Computed values

| Crystal | Space group | System | Theory | Remark | Diffusion activation energy at constant vacancy concentration [eV] |
|---|---|---|---|---|---|
| IrO2 | P42/mnm | W migration by the vacancy mechanism, on Ir's site, paired with a vacancy of Ir | optB86b-vdW on r2SCAN geometries | the same calculation in r2SCAN missed its lab check; a lower path may be missing | 3.44 |